DFT results

Q: What does r2SCAN+rVV10 give for Ti3Te7 (space group P21/m)?
A: The V/N is 29.2 Å3/atom.